Simulation summary

amorphous Ga2O3, Ga atom (neighbours O at 1.84, 1.88, 1.96, 1.96 and 2.02 Å; nearest metal Ga at 2.97 Å; 2.41 Å from the defect) at interstitial H (charge +1; as a hydroxyl; nearest metals Ga at 2.4 Å, Ga at 2.4 Å, Ga at 2.5 Å, Ga at 2.5 Å and Ga at 2.6 Å) by DFT (r2SCAN) (remark: such values missed their lab check; a learned potential made the glass) -> C_Q (e²qQ/h) of ⁷¹Ga 16.4 MHz, η (EFG) 0.63